Calculated properties

We ran r2SCAN+U on Ba2La2CoTe2O12 (space group R-3) (at 300 K) and found that its phonon thermal conductivity is 2.5 W m-1 K-1, its lattice thermal conductivity without isotope scattering is 2.5 W m-1 K-1, its κ_L at 100 nm grain size is 1.9 W m-1 K-1, its lattice thermal diffusivity is 1.0 mm²/s, its volumetric specific heat at constant volume is 2.39 MJ/(m³ K) and its anharmonic phonon line width in % of frequency (heat-capacity-weighted average) is 2.7.
When CaCO3 (space group P321) is calculated with r2SCAN, the α_e is 6.56 and the mean longitudinal optical phonon energy is 50 meV.